r2SCAN run on hexagonal Hf4GeC2Bi (P-6m2, #187) finished: mean energy of the filled carbon 2p states measured from the Fermi level = -3.90 eV, per-atom electron population of the occupied Bi(6s) states = 1.7, mean energy of the filled bismuth 6s states measured from the Fermi level = -11.89 eV, per-atom electron population of the occupied Bi(6p) states = 3.4, mean energy of the filled bismuth 6p states measured from the Fermi level = -3.94 eV